At the HSE level, Tl$_2$SBr$_2$Cl$_4$ (I4/mmm) (remark: doubtful: the cell and its end members may not have kept one structure) shows an energy relative to the composition-weighted average of Tl$_2$SCl$_6$ and Tl$_2$SBr$_6$ in their Fm$\bar{3}$m forms of 1.116 meV/atom.
According to LAK, Tl$_2$SBr$_5$Cl (I4mm) (remark: doubtful: the cell and its end members may not have kept one structure) has an energy relative to the composition-weighted average of Tl$_2$SCl$_6$ and Tl$_2$SBr$_6$ in their Fm$\bar{3}$m forms of 3.105 meV/atom.